Computed values

When vanadium at the niobium position (6-fold site) in Nb3CaO6 (space group #71) (1 in 12) is calculated with DFT-HSE06, the spin polarization near the Fermi level is 67.76 %, the net spin magnetization integrated over the cell is 4 Bohr magnetons and the largest on-site spin moment is 1.942 Bohr magnetons.

When the (110) surface of Ta2Nb2CrN5 (space group I4mm) (6.5 Å film) is calculated with BEEF-vdW (remark: not the ground state), the spin polarization near the Fermi level is 1.66 % and the largest on-site spin moment is 3.115 Bohr magnetons.

We ran DFT-r2SCAN on vanadium at the niobium position in NbHf4C4 (space group #87) (1 in 4) and found that its spin polarization near the Fermi level is 6.62 %.

We ran vdW-DF2 on a (110)-oriented surface of MnCrVTi (space group #99) (6.1 Å film) (remark: doubtful) and found that its spin polarization near the Fermi level is -19.45 % and its largest on-site spin moment is 2.416 Bohr magnetons.

When a neutral titanium monovacancy (next to 2 C and 4 N) in CrTi4CN4 (space group #12) (30-atom cell) is calculated with DFT-r2SCAN (remark: not the ground state), the spin polarization near the Fermi level is -3.26 %, the net spin magnetization integrated over the cell is 6.573 Bohr magnetons and the largest on-site spin moment is 2.367 Bohr magnetons.

When a neutral U-on-Os antisite in UOs3B2 (space group P6/mmm) (36-atom cell) is calculated with DFT-PBEsol, the spin polarization near the Fermi level is 24.77 %.

When a (001)-oriented surface of ReNaF6 (space group #225) (8.4 Å film) is calculated with r2SCAN+D3(BJ)-ATM, the spin polarization near the Fermi level is 100 % and the largest on-site spin moment is 1.093 Bohr magnetons.

We ran DFT-PBEsol on Tb3Y2Ru2O12 (space group C2/m) and found that its spin polarization near the Fermi level is -72.25 % and its largest on-site spin moment is 6.032 Bohr magnetons.

When V substituting for Pd in PdAl (space group P213) (3.12% V) is calculated with DFT-r2SCAN, the spin polarization near the Fermi level is 7.79 %, the net spin magnetization integrated over the cell is 3.328 Bohr magnetons and the largest on-site spin moment is 2.531 Bohr magnetons.

We ran DFT-r2SCAN on aluminum at the nickel position in rhombohedral perovskite NiLaO3 (1 in 8) and found that its spin polarization near the Fermi level is 93.48 %, its net spin magnetization integrated over the cell is 7 Bohr magnetons and its largest on-site spin moment is 1.197 Bohr magnetons.

When gold at the cobalt position (9-fold site) in ZnCoZr (space group #157) (1 in 9) is calculated with r2SCAN+rVV10 (remark: doubtful: the run may have ended in a false, metastable or unconverged electronic or spin state), the spin polarization near the Fermi level is -9.12 %, the net spin magnetization integrated over the cell is 3.436 Bohr magnetons and the largest on-site spin moment is 0.927 Bohr magnetons.

When a film with its surfaces parallel to the (110) planes of Cu2Au8Mn (about 8 Å thick (on the ordered crystal's own axes), with Pd for the outermost Au) is calculated with DFT-HSE06 (remark: doubtful), the spin polarization near the Fermi level is -5.75 %.